First-principles data

| crystal | symmetry | case | functional | remark | surface energy [J/m²] |
|---|---|---|---|---|---|
| VPbO3Cl(001) surface | Pnma | 3.6 Å film | r2SCAN meta-GGA | - | 0.30 |
| fluorite-type Sn2Pt(110) surface | - | 9.1 Å film | DFT (PBEsol) | - | 0.72 |
| TiTa2WN4 | P3m1 | (11-20) surface, 7.2 Å film | r2SCAN meta-GGA | - | 3.05 |
| hexagonal YH3O3 | P63/m | (10-10) surface, 10.8 Å film | MACE-MPA-0 (machine-learned potential) | - | 0.33 |
| HgRbF2Br(110) surface | P21/m | 15.6 Å film | DFT-LDA | doubtful: it includes the strain energy of another functional's geometry | 0.25 |
| Zn2Ti3O(001) surface | P4132 | 8.4 Å film | r2SCAN meta-GGA | - | 2.12 |
| Mg2SSe | Pmmn | (100) surface, 5.6 Å film | r2SCAN meta-GGA | - | 1.06 |
| Sr2Bi2O2Te3 | C2/m | (010) surface, 6.4 Å film | WC | doubtful: it includes the strain energy of another functional's geometry | 0.72 |